According to HSE06, TaNbCr4C4N2 (space group Imm2) has a calculated E_g of 0.00 eV. When Mg0.5Zn0.5O (alloy) is measured, the band gap is 4.5 eV (film, metastable solid solution). According to DD-r2SCANH, MgZnO2 (space group Pmn21) has a calculated E_g of 4.73 eV. At the r2SCAN50 level, Na2LaScSeS3 (space group Pm) shows a calculated E_g of 5.32 eV. At the HSE06 level, NbMo2Si6 (space group C222) (+2% biaxial strain in the (001) plane, other dimensions held) shows a calculated E_g of 0.00 eV. At the LDA level, Mg2STe (space group R3m) (under +4.5% shear between [1-100] and [0001]) shows a calculated E_g of 1.33 eV. According to SCAN0, InAl3AsPSb2 (space group Cm) has a calculated E_g of 2.05 eV. At the PBEsol+DMFT level, Co2AgGa2 (space group P-3m1) shows a calculated E_g of 0.00 eV. At the PBEsol level, TiTaCSi (space group Pmm2) (using the TiVCSi cell parameters) shows a calculated E_g of 0.00 eV. According to PBEsol, Pt4AlGa3Ge4 (space group P-43m) (+2% uniaxial deformation along [001]) has a calculated E_g of 0.00 eV. According to HSE06, ScPd2ZnGa2 (space group P-3m1) has a calculated E_g of 0.00 eV. At the HSE06 level, Au2Cu2TiS4 (space group I-42m) (on the lattice of Ag2Cu2TiS4) shows a calculated E_g of 1.83 eV. At the HISS level, In4Sb3P (space group Cm) (+1% uniaxial deformation along [001]) shows a calculated E_g of 0.34 eV. At the PBEsol level, RuPt2Li (space group P4/mmm) shows a calculated E_g of 0.00 eV. According to PBEsol+DMFT, ZrTiPt2Si2 (space group P-4m2) ((100) in-plane biaxial strain of -1.6%) has a calculated E_g of 0.93 eV. At the TASK level, SnCN2 (space group P63/mmc) shows a calculated E_g of 1.08 eV. According to HSE06, Ba2LaTaSe6 (space group R-3) has a calculated E_g of 1.38 eV. According to HISS, Mo4S5Se3 (space group P3m1) has a calculated E_g of 0.60 eV. According to DD-RSH-CAM, CdZnSi2P4 (space group I-4) has a calculated E_g of 2.16 eV. According to HISS, LaMn2SbAs (space group Cmcm) has a calculated E_g of 0.00 eV. At the HSE06 level, MgLaPdSi2 (space group F222) shows a calculated E_g of 0.00 eV. At the optB88-vdW level, PbSc2RuO6 (space group R3) shows a calculated E_g of 0.00 eV. According to HSE06, Ti4PdHg (space group P4/mmm) (using the Zr4PdHg cell parameters) has a calculated E_g of 0.00 eV. According to PBEsol, PbLaAuSeTe2 (space group Cmcm) has a calculated E_g of 0.59 eV. At the GW (G₀W₀@PBEsol) level, RbK3Zn2As2H2 (space group Pm) shows a calculated E_g of 2.46 eV.